A struck Sb lattice atom in GaSb (#216) (PKA coordinated by 4 Ga, 144-atom supercell, 0 K, recoil direction [0.17 -1 0.01], 48° from the direction to a bonded neighbor, impact parameter 1.8 Å with the Ga atom 4.8 Å ahead) was studied in r2SCAN molecular dynamics (remark: not checked against measurements; from the kinematics of one head-on collision with a free atom), where its E_min of Xe ions to transfer Ed (any surviving defect) equals 15.0 eV and its threshold electron energy for any lasting knock-on damage equals 543 keV.
Within r2SCAN molecular dynamics, a struck Si lattice atom in SiO2 (alpha-quartz phase, 4 bonds to oxygen, simulation cell of 180 atoms at 0 K, initial velocity roughly 3° from [10-10] and 50° from head-on to a bonded neighbour, O atom 4.0 Å forward along that line and 1.0 Å off it) (remark: this method missed its lab check in oxides; from the kinematics of one head-on collision with a free atom) is found to have an E_min of Xe ions to transfer Ed (any surviving defect) of 58.9 eV and a threshold electron energy for any lasting knock-on damage of 331 keV.